DFT results

formula & symmetry & case & functional & result \\
\hline
AlInN3Sc & Imm2 & uniaxial ε_[001] = -1.5%, ε_⊥ = 0 & DFT (PBEsol) & total energy per atom referenced to zero strain 3.617 meV/atom; tension-positive uniaxial stress -6.663 GPa \\
BiSbSeTe2 & C2/m & (100) plane strained biaxially by -0.8% & PET-OMAD-S+D3(BJ) (machine-learned potential) & total energy per atom referenced to zero strain 0.707 meV/atom; mean in-plane normal stress in the tension-positive convention -0.481 GPa \\
Na4LiF5 & I4/mmm & +2% biaxial strain in the (001) plane & PET-MAD-S 1.6 (machine-learned potential) & total energy per atom referenced to zero strain 3.514 meV/atom; mean in-plane normal stress in the tension-positive convention 2.315 GPa \\
Ru2Ir2Cu3Al7 & P4mm & +2.4% biaxial strain in the (100) plane & PET-OMAD-S (machine-learned potential) & total energy per atom referenced to zero strain 10.66 meV/atom; mean in-plane normal stress in the tension-positive convention 5.302 GPa \\
SiC & I-4m2 & -2% biaxial strain in the (001) plane & PET-OMAD-S (machine-learned potential) & total energy per atom referenced to zero strain 3.982 meV/atom; mean in-plane normal stress in the tension-positive convention -4.432 GPa \\
ordered In0.4Ga0.6P0.4As0.6 & Cm & +1.5% biaxial (010) strain at constant perpendicular cell length & DFT (PBEsol) & total energy per atom referenced to zero strain 5.069 meV/atom; mean in-plane normal stress in the tension-positive convention 2.325 GPa \\
ordered AlAs0.5P0.5 & P-4m2 & -0.5% [110] uniaxial strain & DFT (r2SCAN) & total energy per atom referenced to zero strain 0.153 meV/atom; tension-positive uniaxial stress -0.430 GPa \\
AuPdSn8 & C222 & (001) plane strained biaxially by -1.5% & PET-MAD-S 1.6 (machine-learned potential) & total energy per atom referenced to zero strain 3.169 meV/atom; mean in-plane normal stress in the tension-positive convention -1.392 GPa \\
LaMnSi2 & Cmcm & (010) plane strained biaxially by -1% & MACE-MPA-0 (machine-learned potential) & total energy per atom referenced to zero strain 1.882 meV/atom; mean in-plane normal stress in the tension-positive convention -1.605 GPa \\
Au2NiPdSn4 & P-3m1 & (0001) plane strained biaxially by +1.2% & MACE-MPA-0 (machine-learned potential) & total energy per atom referenced to zero strain 2.764 meV/atom; mean in-plane normal stress in the tension-positive convention 1.717 GPa \\
IrO4Pt & Cmmm & -2% [100] uniaxial strain & MACE-MPA-0 (machine-learned potential) & total energy per atom referenced to zero strain 4.189 meV/atom; tension-positive uniaxial stress -6.162 GPa \\
ordered Mg0.75Zn0.25O & R-3m & -0.5% [0001] uniaxial strain & rigid-ion Morse (force field) & total energy per atom referenced to zero strain 0.182 meV/atom; tension-positive uniaxial stress -1.299 GPa \\
ordered Ga0.75Al0.25P0.5As0.5 & Pm & +1.6% biaxial (001) strain at constant perpendicular cell length & DFT (PBE) & total energy per atom referenced to zero strain 5.631 meV/atom; mean in-plane normal stress in the tension-positive convention 2.580 GPa \\
CGe5Si2 & P3m1 & -3% [11-20] uniaxial strain & DFT (PBEsol) & total energy per atom referenced to zero strain 8.027 meV/atom; tension-positive uniaxial stress -4.176 GPa \\
Ga2TeSe & - & sheet, +2% uniaxial strain in its plane, at right angles to a shortest lattice vector, other dimensions held & DFT (PBEsol) & total energy per atom referenced to zero strain 2.434 meV/atom; uniaxial stress as force per unit width (positive for tension) 1.269 N/m \\
Fe2O3 & R-3c & -3% uniaxial strain along [0001] & rigid-ion Morse (force field) & total energy per atom referenced to zero strain 6.779 meV/atom; tension-positive uniaxial stress -7.468 GPa \\